DFT results

## TiMoN in C2/c, point defect S_N, substitution level 1/10
r2SCAN results
density of electronic states g(E) within roughly 0.4 eV on either side of the Fermi level: 0.519 states/eV per atom

## Hf5Zr2N7 in R-3m
vdW-DF-C09 results
density of electronic states g(E) within roughly 0.4 eV on either side of the Fermi level: 0.295 states/eV per atom

## CaAl2Si2 in P-3m1
AM05 results
density of electronic states g(E) within roughly 0.4 eV on either side of the Fermi level: 0.154 states/eV per atom

## Hf3Mo2WN6 in P-62m
vdW-DF-C09 results
density of electronic states g(E) within roughly 0.4 eV on either side of the Fermi level: 0.474 states/eV per atom

## MoAlB MAB phase, point defect Ga_Al, 10% Ga doping
r2SCAN results
density of electronic states g(E) within roughly 0.4 eV on either side of the Fermi level: 0.205 states/eV per atom

## Zr4CN3 in Pm-3m
PBEsol results
density of electronic states g(E) within roughly 0.4 eV on either side of the Fermi level: 0.285 states/eV per atom
ZrN–ZrC mixing energy (Fm-3m endmembers as reference): -33.51 meV atom⁻¹

## ZrWMo2Si4 in Pmm2
PBE results
density of electronic states g(E) within roughly 0.4 eV on either side of the Fermi level: 0.548 states/eV per atom

## ZrSn3AsTe7 in R-3m, middle pair
r2SCAN results
density of electronic states g(E) within roughly 0.4 eV on either side of the Fermi level: 0.504 states/eV per atom

## PdPtSi in P-62m
LAK results
remark: doubtful
density of electronic states g(E) within roughly 0.4 eV on either side of the Fermi level: 0.176 states/eV per atom

## fcc Cu, point defect C_i[0], 27-atom host supercell
r2SCAN results
density of electronic states g(E) within roughly 0.4 eV on either side of the Fermi level: 0.304 states/eV per atom

## LaRu4P12 in Im-3
r2SCAN results
density of electronic states g(E) within roughly 0.4 eV on either side of the Fermi level: 0.216 states/eV per atom

## orthorhombic La2CuO4
PBE results
density of electronic states g(E) within roughly 0.4 eV on either side of the Fermi level: 0.148 states/eV per atom